{"formula": "the gas-phase dissociative ionization e⁻ + AlH2(vinyl) → AlH(vinyl) + H⁺ + 2 e⁻", "xc": "PBE0-D3(BJ)//ωB97X-D3(BJ)", "remark": "not checked against measurements", "thermodynamic threshold (T = 0 K) [eV]": 17.05}
{"formula": "polar orthorhombic (Pca21) HfO2 with Mg on 3.12% of the cation sites and compensating vacancies on 1.56% of the O sites", "case": "(001) film at 0% biaxial strain, one quasi-random Hf31MgO63 cell, uniform polarization reversal with the polar and spacer layers swapping roles", "xc": "LDA", "remark": "the same calculation in r2SCAN+rVV10 missed its lab check; real films switch at far lower fields", "Ec,int from the path's maximum slope, forward direction [MV/cm]": 27.1, "homogeneous-switching coercive field from the path's steepest slope, backward [MV/cm]": 27.4}
{"formula": "gas-phase dissociation TiF4(SMe2) → TiF4 + Me2S", "xc": "B2GP-PLYP-D3(BJ)//ωB97X-D3(BJ)", "remark": "not checked against measurements", "0 K bond dissociation energy [eV]": 0.59}
{"formula": "amorphous In-Ga-Zn oxide (In:Ga:Zn = 2:2:1)", "case": "In atom (bonded to 6 O at 2.08 to 2.21 Å), defect-free, quenched sample 1", "xc": "LAK on r2SCAN geometries", "remark": "such values missed their lab check, which had only other elements; a learned potential made the glass", "C_Q(¹¹⁵In) [MHz]": 66}
{"formula": "amorphous SiO2 with 4.1 OH per nm²", "case": "tetraisopropoxohafnium adsorbed on a full inhibitor layer of (dimethylamino)trimethylsilane (bound by SiMe3(NMe2) + H* → SiC3H9* + C2H7N; 2.8 per nm²), less one molecule per cell,, 1.45 nm² cell", "xc": "r2SCAN+rVV10", "remark": "crowded by its periodic images; one patch of a glass that a learned potential made; the slab has a lower form", "closest Hf···H contact, Hf of the molecule to H of an inhibitor [Å]": 2.90, "z-position of the precursor Hf relative to the top heavy atom of the undisturbed layer [Å]": 2.2, "adsorbate net charge from Bader analysis [e]": 0.01}
{"formula": "(100) 180° domain wall decorated with a barium vacancy in tetragonal BaTiO3", "case": "with a and b clamped to SrTiO3, charge -2, defect at (0, 0, 0) of the non-polar parent's cell, one defect per 65 Å² of wall, wall moving held flat", "xc": "LDA on r2SCAN+rVV10 geometries", "remark": "not checked against measurements; uncorrected for its images' field, which can attract the wall; may not be converged with the cell's length", "activation energy of the single wall step that crosses the defect, taken in the easier direction [eV]": 0.418, "ΔE‡ of the domain-wall step through the defect, harder direction [eV]": 0.439, "ΔE_barrier for the DW to pass the defect, overall, easier direction [eV]": 0.439, "overall migration barrier of the domain wall past the defect in the harder direction [eV]": 0.439}
{"formula": "AlN (wurtzite), B content 16.7% of all cation sites, adjacent basal planes filled in turn by B", "case": "stress-free, Al40B8N48 cell, uniform polarization reversal through the layered hexagonal structure", "xc": "r2SCAN+rVV10", "remark": "not checked against measurements", "polarization switching barrier [meV per formula unit]": 372.8, "energy of the switched state relative to the initial state, with the dopant sites unchanged [meV per formula unit]": -0.1}
{"formula": "ZnO", "case": "Nb_Zn center", "xc": "HSE06", "ZPL position for hole capture by a center of charge +2 [eV]": 2.20, "lattice relaxation energy for hole capture by the +2 charge state [eV]": 1.13, "avg. phonon energy (h⁺ capture at q = +2) [meV]": 71, "lower bound to the Huang-Rhys S factor for hole capture at a centre in charge state +2": 15.8, "classical hole capture barrier (q = +2) [eV]": 0.25, "luminescence band maximum for radiative capture of a hole by the defect with charge +2 [eV]": 1.07}
{"formula": "CaSi2", "sg": "R-3m", "case": "jump of one host Si atom into a neighboring Si vacancy, 3.87 Å jump with fractional vector 0, 1, 0, from the 6c Si site whose nearest neighbor is Si at 2.43 Å to an equivalent one", "xc": "PBEsol + a wind-force scattering model", "remark": "the same calculation in r2SCAN missed its lab check; the scattering model may not suit this case; may be far off, as the crystal has few carriers; the jump passes through an intermediate minimum", "electron-wind coefficient K = Z*_wind ρ for current along the jump (negative for a push along the electron flow) [μΩ cm]": -386}
{"formula": "aqueous Si(SiH3)2(OH)-H + OH⁻ reaction (Si-H cleavage, Si cluster model)", "case": "3 further explicit waters, etchant at 1 mol/L, associative path", "xc": "ωB97M-V/SMD//B3LYP-D4", "remark": "this method missed its lab check", "activation free energy at 25 °C (largest rise from the reactants or any earlier minimum) [kJ mol⁻¹]": 52.0, "log10 of the Eyring rate constant per bond (s⁻¹) at 25 °C and 1 M etchant": 3.7, "base-10 logarithm of the second-order rate constant per bond in L/(mol·s) from the Eyring equation at 25 °C and infinite dilution": 6.1}
{"formula": "Ru(EtCp)2 adsorbed on bare rutile SnO2(110)", "case": "coverage 0.78 per nm², intact", "xc": "r2SCAN+rVV10", "shortest C-Sn bond length between adsorbate and surface [Å]": 2.46, "maximum change in C–C bond length upon adsorption [Å]": 0.036, "largest Δr(Ru–C) upon adsorption [Å]": 0.030, "largest Δr(C–H) upon adsorption [Å]": 0.021}
{"formula": "pristine anatase TiO2(101)", "case": "ordered monolayer of the thiol C10H5F17S (R-SH → RS* + H*, R = 1H,1H,2H,2H-perfluorodecyl, H* on a surface anion), 2.07 molecules per nm², 2 per cell", "xc": "optB88-vdW on rev-vdW-DF2 geometries", "remark": "not checked against measurements; protons moved, so the layer isn't quite the equation's product", "ΔE_rxn per molecule (vs uncoated surface + gas, negative if favourable) [eV]": -1.99}